PBEsol ΔSCF on r2SCAN+rVV10 geometries predicts that a surface Hf atom (bonded to 6 O, and to N of the adsorbate; 1.5 Å below the adsorbate-free surface's top heavy atom) beside the adsorbed product of the step O-H* + O-Zr(NMe2)3* → (O)2Zr(NMe2)2* + HNMe2 (earlier: Zr(NMe2)4 binds at O-H and loses NMe2 as HNMe2) on monoclinic HfO$_2$($\bar{1}$11) hydroxylated to 2.3 bridged and 2.3 terminal OH groups/nm² (coverage 0.76 per nm²) (remark: its lab check passed, but had no case like this; the product may have lower forms; less sure for a transition metal in a compound) has a core-level Hf 4f7/2 binding-energy shift (relative to the substrate's own line) of -0.07 eV.